{"formula": "a-InGaZnO4 (cooling rate 270 K/ps)", "case": "In atom (with a share of the trapped electrons; neighbours O at 2.12, 2.13, 2.14 and 2.18 Å; nearest metal In at 3.08 Å; 1.67 Å from the defect) at an O vacancy (charge 0; the missing O was bonded to 2 In and 1 Ga; nearest metals In at 1.7 Å, In at 1.8 Å, Ga at 2.4 Å, Ga at 3.5 Å and In at 3.7 Å)", "xc": "LAK on r²SCAN geometries", "remark": "such values missed their lab check, which had only other elements; a learned potential made the glass; includes a lasting rearrangement of the glass", "QCC C_Q for In-115 [MHz]": 135, "η (EFG)": 0.33}